Simulation summary

Ag₂ZnSiTe₄ [I4̄2m, No. 121] / r2SCAN+rVV10 / minimum Si–Te interatomic distance 2.54 Å / minimum Zn–Te interatomic distance 2.68 Å / minimum Ag–Te interatomic distance 2.75 Å